First-principles data

LAK on r2SCAN geometries run on amorphous InGaZnO4, O atom (bonded to 1 In, 1 Ga and 1 Zn; 2.46 Å from the defect) at interstitial H (charge -1; as H on metal; nearest metals Ga at 1.5 Å, Zn at 2.3 Å, Ga at 2.5 Å, Ga at 2.9 Å and Zn at 3.0 Å) (remark: such values missed their lab check; a learned potential made the glass; the structure isn't a minimum in HSE06; usually not the lowest form at this charge) finished: C_Q (e²qQ/h) of ¹⁷O = 4.82 MHz